Simulation summary

Crystal, System, Theory, Remark, Result
Me2S adsorbed on α-cristobalite SiO2(101) with 4.9 single silanols per nm², "non-dissociative adsorption, θ = 0.61 nm⁻²", r2SCAN+rVV10, -, deformation energy of the surface 0.10 eV; deformation energy of the adsorbate 0.00 eV; interaction energy of the deformed adsorbate and surface -0.73 eV; nonlocal dispersion term of the adsorption energy -0.22 eV
"amorphous Al2O3 bearing 7.2 OH per nm², with adsorbed BH3", "non-dissociative adsorption, θ = 0.90 nm⁻²", r2SCAN+rVV10, "one small patch, and a learned potential made the glass; the surface is metastable, as it has a lower form; a bond of the surface opens", deformation energy of the surface 0.26 eV; deformation energy of the adsorbate 0.79 eV; interaction energy of the deformed adsorbate and surface -2.77 eV; nonlocal dispersion term of the adsorption energy -0.17 eV; zero-point energy change on adsorption 0.14 eV; highest harmonic wavenumber of the adsorbate 2484 cm-1
OH on β-Si3N4(0001) with surface coverages of 6.0 NH2/nm² and 6.0 NH/nm², "non-dissociative adsorption, θ = 0.67 nm⁻²", r2SCAN+rVV10, "a self-trapped state could be lower; the gap nearly closes, so it's sensitive to the cell and method", deformation energy of the surface 0.94 eV; deformation energy of the adsorbate 0.01 eV; interaction energy of the deformed adsorbate and surface -1.80 eV; nonlocal dispersion term of the adsorption energy -0.11 eV; zero-point energy change on adsorption 0.11 eV; highest harmonic wavenumber of the adsorbate 3791 cm-1
SiMe3(OMe) adsorbed on bare RuAl(110), "coverage 1.00 per nm², intact", r2SCAN+rVV10, "at best metastable, as a reacted form is lower in r2SCAN+rVV10", deformation energy of the surface 0.06 eV; deformation energy of the adsorbate 0.13 eV; interaction energy of the deformed adsorbate and surface -1.23 eV; nonlocal dispersion term of the adsorption energy -0.50 eV
Pd(acac)2 adsorbed on bare Cu(111), "coverage 0.67 per nm², intact", r2SCAN+rVV10, -, deformation energy of the surface 0.03 eV; deformation energy of the adsorbate 0.14 eV; interaction energy of the deformed adsorbate and surface -2.14 eV; nonlocal dispersion term of the adsorption energy -1.13 eV
Ge(100)-(2×1) with one OH and one H on each dimer (OH all on the same side of the row) and adsorbed ZrCl4, "non-dissociative adsorption, θ = 0.78 nm⁻²", r2SCAN+rVV10, "at best metastable, as a reacted form is lower in r2SCAN+rVV10", deformation energy of the surface 0.41 eV; deformation energy of the adsorbate 0.74 eV; interaction energy of the deformed adsorbate and surface -2.78 eV; nonlocal dispersion term of the adsorption energy -0.43 eV; zero-point energy change on adsorption 0.02 eV; highest harmonic wavenumber of the adsorbate 378 cm-1
"TiN(111) with 1 ML O on the next N sites, H on 1/3 of the O, and adsorbed HBr", "non-dissociative adsorption, θ = 1.08 nm⁻²", r2SCAN+rVV10, "an idealized termination; at best metastable, as a reacted form is lower in r2SCAN+rVV10", deformation energy of the surface 0.00 eV; deformation energy of the adsorbate 0.00 eV; interaction energy of the deformed adsorbate and surface -0.29 eV; nonlocal dispersion term of the adsorption energy -0.14 eV; zero-point energy change on adsorption 0.04 eV; highest harmonic wavenumber of the adsorbate 2584 cm-1
"atomic F adsorbed on GaAs(100)-(2×2), ending in As dimers with one H each", coverage 0.78 per nm², r2SCAN+rVV10, "a self-trapped state could be lower; the gap nearly closes, so it's sensitive to the cell and method", deformation energy of the surface 0.74 eV; interaction energy of the deformed adsorbate and surface -3.86 eV; nonlocal dispersion term of the adsorption energy -0.06 eV; zero-point energy change on adsorption 0.04 eV; highest harmonic wavenumber of the adsorbate 501 cm-1